Simulation summary

crystal; symmetry; system; method; remark; result
monoclinic hafnium oxide; P21/c; S-for-O substitution, charge +1, spin 1/2, on the O site with 3 Hf at a mean 2.08 Å, about C1 symmetry, nucleus: O with 3 Hf at 2.06 to 2.23 Å and 1 S at 2.35 Å, 2.35 Å from the atom with the most spin; DD-PBE0 on HSE06 geometries; this charge is never the stable one; "¹⁷O isotropic hyperfine coupling constant -50.3 MHz; uniaxial hyperfine constant b of the oxygen-17 nucleus (A∥ = a + 2b) -45.0 MHz; C_Q(¹⁷O) -3.09 MHz; site spin magnetisation (Voronoi-cell integration) 0.268 electrons"
HfZrO4; Pc; interstitial O next to interstitial O, polar orthorhombic phase, Hf and Zr in alternate (001) planes, charge -1, spin 1/2, about C1 symmetry, nucleus: O with 1 O at 2.01 Å, 2 Zr at 2.06 to 2.10 Å and 1 Hf at 2.31 Å, part of the defect, 2.01 Å from the atom with the most spin; r2SCAN on HSE06 geometries; "this charge is never the stable one; in a test radical the isotropic part was over 25% off the all-electron value"; "¹⁷O isotropic hyperfine coupling constant -98.1 MHz; uniaxial hyperfine constant b of the oxygen-17 nucleus (A∥ = a + 2b) -60.3 MHz"
hexagonal La2O3; P-3m1; vacancy of La, charge 0, spin 1/2, about C1 symmetry, nucleus: O with 4 La at 2.37 to 2.49 Å, 3.76 Å from the atom with the most spin; r2SCAN on HSE06 geometries; "a lower, rearranged state exists; the state is in doubt; in a test radical the isotropic part was over 25% off the all-electron value"; "¹⁷O isotropic hyperfine coupling constant -3.82 MHz; uniaxial hyperfine constant b of the oxygen-17 nucleus (A∥ = a + 2b) -3.46 MHz"
α-quartz silica; P3221; Si self-interstitial, charge +1, spin 1/2, about C1 symmetry, nucleus: O with 2 Si at 1.61 to 1.63 Å, 1.61 Å from the atom with the most spin; r2SCAN on HSE06 geometries; "the state is in doubt; in a test radical the isotropic part was over 25% off the all-electron value"; "¹⁷O isotropic hyperfine coupling constant -11.8 MHz; uniaxial hyperfine constant b of the oxygen-17 nucleus (A∥ = a + 2b) -12.0 MHz"
alpha-alumina; R-3c; H interstitial paired with the H interstitial, charge +1, spin 1/2, about C1 symmetry, nucleus: O with 1 H at 1.76 Å and 4 Al at 1.87 to 2.01 Å, 1.76 Å from the atom with the most spin; DD-PBE0 on HSE06 geometries; this charge is never the stable one; "¹⁷O isotropic hyperfine coupling constant -59.0 MHz; uniaxial hyperfine constant b of the oxygen-17 nucleus (A∥ = a + 2b) -16.0 MHz; C_Q(¹⁷O) 1.76 MHz; site spin magnetisation (Voronoi-cell integration) 0.090 electrons"
monoclinic ZrO2; P21/c; Fe on Zr's site, charge -1, spin 5/2, about C1 symmetry, nucleus: O with 3 Zr at 2.12 to 2.20 Å and 1 Fe at 2.34 Å, 2.34 Å from the atom with the most spin; hybrid DFT (HSE06); -; "¹⁷O isotropic hyperfine coupling constant -6.15 MHz; uniaxial hyperfine constant b of the oxygen-17 nucleus (A∥ = a + 2b) -1.75 MHz; C_Q(¹⁷O) -1.10 MHz; EFG asymmetry parameter η 0.42; site spin magnetisation (Voronoi-cell integration) 0.041 electrons; s-orbital spin population in the atom's PAW sphere 0.004 electrons"
IGZO; P2/m; Li-for-Zn substitution, Ga and Zn ordered in rows, charge 0, spin 1/2, about C1 symmetry, nucleus: O with 2 Ga at 1.86 to 2.12 Å and 2 Zn at 2.03 to 2.04 Å, 2.64 Å from the atom with the most spin; r2SCAN on HSE06 geometries; in a test radical the isotropic part was over 25% off the all-electron value; "¹⁷O isotropic hyperfine coupling constant -6.33 MHz; uniaxial hyperfine constant b of the oxygen-17 nucleus (A∥ = a + 2b) -11.6 MHz"
bixbyite indium oxide; Ia-3; Ga-for-In substitution, charge +1, spin 1/2, on the In site with 6 O at a mean 2.18 Å, about C1 symmetry, nucleus: O with 1 Ga at 2.13 Å and 2 In at 2.23 to 2.34 Å, with the most spin; PBEsol on HSE06 geometries; -; "¹⁷O isotropic hyperfine coupling constant -19.8 MHz; uniaxial hyperfine constant b of the oxygen-17 nucleus (A∥ = a + 2b) -69.3 MHz; C_Q(¹⁷O) -6.59 MHz; site spin magnetisation (Voronoi-cell integration) 0.469 electrons"
hexagonal germanium dioxide; -; H interstitial, charge 0, spin 1/2, about C1 symmetry, nucleus: O with 2 Ge at 1.73 to 1.78 Å, 1.78 Å from the atom with the most spin; PBEsol on HSE06 geometries; this charge is never the stable one; "¹⁷O isotropic hyperfine coupling constant -55.4 MHz; uniaxial hyperfine constant b of the oxygen-17 nucleus (A∥ = a + 2b) -6.36 MHz; C_Q(¹⁷O) -7.28 MHz; site spin magnetisation (Voronoi-cell integration) 0.043 electrons"
rutile titanium dioxide; -; Fe-for-Ti substitution, charge +2, spin 2, about Cs symmetry, nucleus: O with 1 Fe at 1.85 Å and 2 Ti at 1.97 to 1.99 Å, 1.85 Å from the atom with the most spin; PBEsol on HSE06 geometries; -; "¹⁷O isotropic hyperfine coupling constant -0.41 MHz; uniaxial hyperfine constant b of the oxygen-17 nucleus (A∥ = a + 2b) 2.14 MHz; C_Q(¹⁷O) -4.45 MHz; site spin magnetisation (Voronoi-cell integration) 0.058 electrons"
zircon (ZrSiO4); -; Si-site vacancy, charge -3, spin 1/2, about Cs symmetry, nucleus: O with 2 Zr at 2.06 to 2.15 Å and 1 O at 2.23 Å, with the most spin; hybrid DFT (HSE06); this charge is never the stable one; "¹⁷O isotropic hyperfine coupling constant -63.9 MHz; uniaxial hyperfine constant b of the oxygen-17 nucleus (A∥ = a + 2b) -130 MHz; C_Q(¹⁷O) -14.7 MHz; EFG asymmetry parameter η 0.24; site spin magnetisation (Voronoi-cell integration) 0.875 electrons; s-orbital spin population in the atom's PAW sphere 0.014 electrons"
B4 zinc oxide; -; N-for-O substitution paired with a N-for-O substitution, charge -1, spin 1/2, about Cs symmetry, nucleus: O with 4 Zn at 1.96 to 2.02 Å, 3.22 Å from the atom with the most spin, mean of 2 alike; hybrid DFT (HSE06); -; "¹⁷O isotropic hyperfine coupling constant -5.44 MHz; uniaxial hyperfine constant b of the oxygen-17 nucleus (A∥ = a + 2b) -2.87 MHz; C_Q(¹⁷O) 0.29 MHz; EFG asymmetry parameter η 0.35; site spin magnetisation (Voronoi-cell integration) 0.016 electrons; s-orbital spin population in the atom's PAW sphere 0.001 electrons"